Calculations on a neutral titanium vacancy (V_Ti) (site 3 of 3) in Ti₅NaSe₈ in No. 12 (supercell of 28 atoms) with LDA yield an average DOS within approximately ±0.4 eV of the Fermi level of 0.617 states/eV per atom.
Calculations on a gallium substitutional on germanium (Ga_Ge) (next to 2 Ni and 1 Pt) in NiPtZr₂Ge₄ in No. 6 (1 of 16 replaced) with HSE06 yield an average DOS within approximately ±0.4 eV of the Fermi level of 0.289 states/eV per atom.
Calculations on Al₂PdMn in No. 123 with AM05 yield an average DOS within approximately ±0.4 eV of the Fermi level of 0.533 states/eV per atom, a spin polarisation of the electronic states near the Fermi level of -21.13 % and a maximum spin magnetic moment on a single atom of 2.291 Bohr magnetons.
Calculations on Cd₂RbCsSbAs in No. 44 with PBEsol yield an average DOS within approximately ±0.4 eV of the Fermi level of 0.103 states/eV per atom, a Hill-averaged shear modulus GH of 11.79 GPa, an E_VRH of 29.54 GPa, a highest zone-center phonon frequency of the computed cell of 160.2 cm⁻¹, a mixing enthalpy with respect to P4mm CsRbCd₂Sb₂ and P4mm CsRbCd₂As₂ of 9.662 meV/atom and a polycrystalline Poisson's ratio ν (Hill average) of 0.253.
With HSE06, we obtain for an antimony substitutional on arsenic (Sb_As) in Sc₂PAs in No. 123 (1 of 8 replaced) an average DOS within approximately ±0.4 eV of the Fermi level of 0.079 states/eV per atom.
With PBEsol, we obtain for neutral aluminum on the copper site (Al_Cu) (next to 8 Al and 4 Pt) in Al₃Cu₂Pt₃ in No. 99 (supercell of 32 atoms) an average DOS within approximately ±0.4 eV of the Fermi level of 0.379 states/eV per atom.
With r2SCAN, we obtain for a neutral rhodium vacancy (V_Rh) (site 1 of 4) in Rh₈La₃Sr in No. 160 (supercell of 36 atoms) an average DOS within approximately ±0.4 eV of the Fermi level of 0.694 states/eV per atom.
With PBEsol, we obtain for a cobalt substitutional on iridium (Co_Ir) in A15 IrV₃ (1 of 8 replaced) an average DOS within approximately ±0.4 eV of the Fermi level of 0.859 states/eV per atom.
Calculations on a niobium substitutional on vanadium (Nb_V) (14-fold site) in WV₈ in No. 139 (1 of 24 replaced) with r2SCAN+rVV10 yield an average DOS within approximately ±0.4 eV of the Fermi level of 1.393 states/eV per atom.
Calculations on a neutral Ni vacancy in Ti2CoNiSi2 in Pmc21 (24-atom cell) with mBEEF (remark: doubtful: the average over energy may be far from the value at the Fermi level itself, and can even change the other way) yield an average DOS within approximately ±0.4 eV of the Fermi level of 0.711 states/eV per atom.
With r2SCAN, we obtain for a zinc substitutional on molybdenum (Zn_Mo) in A15 Mo₃Ge in No. 223 (1 of 24 replaced) an average DOS within approximately ±0.4 eV of the Fermi level of 0.495 states/eV per atom.
Calculations on a neutral interstitial hydrogen atom (Hᵢ) in Cr₂Ti₃Si₃ in No. 193 (supercell of 32 atoms) with r2SCAN+rVV10 (remark: doubtful: the average over energy may be far from the value at the Fermi level itself, and can even change the other way) yield an average DOS within approximately ±0.4 eV of the Fermi level of 0.720 states/eV per atom.
With PBEsol, we obtain for ScAu5 in P-62m an average DOS within approximately ±0.4 eV of the Fermi level of 0.492 states/eV per atom.
With PBEsol, we obtain for a titanium substitutional on tin (Ti_Sn) in delta-SnAu in No. 194 (1 of 16 replaced) an average DOS within approximately ±0.4 eV of the Fermi level of 0.447 states/eV per atom, a spin polarisation of the electronic states near the Fermi level of 10.10 %, a total spin moment ms of the cell of 0.988 Bohr magnetons and a maximum spin magnetic moment on a single atom of 0.657 Bohr magnetons.
With r2SCAN, we obtain for NiPdPt₂Fe₂Mn₄ in No. 107 an average DOS within approximately ±0.4 eV of the Fermi level of 0.561 states/eV per atom, a spin polarisation of the electronic states near the Fermi level of -49.61 % and a maximum spin magnetic moment on a single atom of 4.175 Bohr magnetons.
With PBEsol, we obtain for a silver substitutional on copper (Ag_Cu) in CuIrBa₂O₆ in No. 225 (1 of 4 replaced) (remark: doubtful) an average DOS within approximately ±0.4 eV of the Fermi level of 0.621 states/eV per atom, a spin polarisation of the electronic states near the Fermi level of 1.62 %, a total spin moment ms of the cell of 7.085 Bohr magnetons and a maximum spin magnetic moment on a single atom of 1.079 Bohr magnetons.
With PBEsol, we obtain for a zinc substitutional on aluminum (Zn_Al) (site 6 of 10) in Al₅Ag₃ in No. 156 (3.33% Zn doping) (remark: doubtful: differences from other cells or methods may come from unequal k-meshes, smearings or other settings) an average DOS within approximately ±0.4 eV of the Fermi level of 0.357 states/eV per atom.
Calculations on Sb substituting for Se (site 1 of 6) in TaWSSe3 in Cm (1 in 12) with r2SCAN+D3(BJ) yield an average DOS within approximately ±0.4 eV of the Fermi level of 0.292 states/eV per atom.
Calculations on Al₃Pd₄Hf in No. 166 with HSE06 yield an average DOS within approximately ±0.4 eV of the Fermi level of 0.354 states/eV per atom.
Calculations on a neutral Nb-on-Ti antisite (site 2 of 3) in NbTi5C6 in P2/m (24-atom cell) with r2SCAN+SOC yield an average DOS within approximately ±0.4 eV of the Fermi level of 0.233 states/eV per atom.
With rev-vdW-DF2, we obtain for a phosphorus substitutional on selenium (P_Se) in 2H-NbSe₂ (1 of 36 replaced) (remark: doubtful: the cells may differ in a second way, such as a distortion that only some of them made, so their differences needn't come from the stated change) an average DOS within approximately ±0.4 eV of the Fermi level of 0.629 states/eV per atom.
Calculations on Ca substituting for Ba in BaZnGa in P63/mmc (1 in 8) with LDA yield an average DOS within approximately ±0.4 eV of the Fermi level of 0.833 states/eV per atom.
With r2SCAN+SOC, we obtain for Pd in Fm-3m an average DOS within approximately ±0.4 eV of the Fermi level of 1.740 states/eV per atom.
With PBEsol, we obtain for a manganese substitutional on iron (Mn_Fe) (next to 4 B, 8 Co, 1 Fe and 2 Ni) in NiCo₄Fe₃B₄ in No. 35 (1 of 9 replaced) an average DOS within approximately ±0.4 eV of the Fermi level of 0.890 states/eV per atom, a spin polarisation of the electronic states near the Fermi level of -30.25 %, a total spin moment ms of the cell of 27.2 Bohr magnetons and a maximum spin magnetic moment on a single atom of 1.865 Bohr magnetons.
Calculations on Ag₂Te₂Se in No. 2 with HSE06 yield an average DOS within approximately ±0.4 eV of the Fermi level of 0.438 states/eV per atom.
Calculations on a phosphorus substitutional on sulfur (P_S) (site 3 of 4) in TaZr₂HfS₈ in No. 12 (1 of 16 replaced) with r2SCAN+D3(BJ) yield an average DOS within approximately ±0.4 eV of the Fermi level of 0.312 states/eV per atom.
With LDA, we obtain for TcCsF₆ in No. 166 (remark: doubtful: the average over energy may be far from the value at the Fermi level itself, and can even change the other way) an average DOS within approximately ±0.4 eV of the Fermi level of 1.042 states/eV per atom.
With PBEsol, we obtain for a neutral Bi vacancy in Bi2Pd in Pa-3 (24-atom cell) an average DOS within approximately ±0.4 eV of the Fermi level of 0.512 states/eV per atom.
With vdW-DF2, we obtain for a neutral interstitial hydrogen atom (Hᵢ) in InTi₃N₂ in No. 194 (supercell of 48 atoms) an average DOS within approximately ±0.4 eV of the Fermi level of 0.533 states/eV per atom.
Calculations on a neutral interstitial hydrogen atom (Hᵢ) in V₂HfSr₃O₉ in No. 164 (supercell of 30 atoms) with PBEsol yield an average DOS within approximately ±0.4 eV of the Fermi level of 0.258 states/eV per atom, a spin polarisation of the electronic states near the Fermi level of 39.43 %, a total spin moment ms of the cell of 2.594 Bohr magnetons and a maximum spin magnetic moment on a single atom of 0.642 Bohr magnetons.
With LDA, we obtain for NpSi₂ in No. 15 an average DOS within approximately ±0.4 eV of the Fermi level of 1.923 states/eV per atom and a maximum spin magnetic moment on a single atom of 3.248 Bohr magnetons.
With HSE06, we obtain for InAu₂La₃Mg₃ in No. 157 an average DOS within approximately ±0.4 eV of the Fermi level of 0.630 states/eV per atom.